compound & space group & method & remark & effective mass of electrons [m0] \\
\hline
Sr$_{3}$Bi$_{2}$Se$_{6}$ & R$\bar{3}$m & LDA & - & 0.22 \\
WMo$_{2}$STe$_{2}$Se$_{3}$ & Cm & BEEF-vdW & doubtful & 0.74 \\
Ga$_{2}$TaNbO$_{8}$ & Cm & BEEF-vdW & doubtful & 1.97 \\
VPb$_{2}$I$_{6}$ & C2/m & rVV10 & doubtful & 1.59 \\
Ti$_{2}$Ni$_{2}$InBi & I$\bar{4}$2d & r2SCAN+rVV10 & doubtful & 0.80 \\
In2GaAl3P6 & C222 & PBEsol & - & 0.37 \\
ZnInGaHfN$_{4}$ & Pm & PBEsol & - & 0.16 \\
BaMgBiF & P4/nmm & TASK & - & 0.33 \\
Ba$_{2}$Zn$_{2}$O$_{2}$SeTe & P3m1 & r2SCAN+D3(BJ) & - & 0.24 \\
Sc$_{2}$Se$_{3}$ & R$\bar{3}$c & HSE06 & - & 0.97 \\
Sr$_{2}$ZnSeO$_{6}$ & Fm$\bar{3}$m & r²SCAN & - & 0.23 \\
MgHgO$_{2}$ & R$\bar{3}$m & optB88-vdW & - & 0.40 \\
InGaTe$_{2}$S & Cm & r2SCAN+D3(BJ) & - & 0.17 \\
Ba2PSbO6 & Fm-3m & GAM & - & 0.40 \\
Fr$_{4}$K$_{2}$IBr$_{5}$ & Cm & r2SCAN+D3(BJ) & - & 0.35 \\
K2YO6Br & Fm-3m & PBEsol & - & 0.55 \\
Al$_{4}$P$_{3}$As & P$\bar{4}$m2 & PBEsol & - & 0.30 \\
ScVO$_{4}$ & P2/c & PBEsol & - & 2.98 \\
K$_{2}$MgGeO$_{4}$ & I$\bar{4}$ & BEEF-vdW & - & 0.43 \\
AlGa$_{3}$GeAs$_{2}$Se & Cm & AK13 & - & 0.12 \\
RbFeO$_{6}$Cl & P312 & r2SCAN+rVV10 & doubtful & 4.97 \\
Hf2SnS4Se2 & Cm & r2SCAN+D3(BJ) & - & 0.56 \\
Mg$_{3}$ZnSe$_{2}$Te$_{2}$ & C2 & LDA+U & - & 0.15 \\
Rb4TeHI & I4mm & r²SCAN & - & 0.52 \\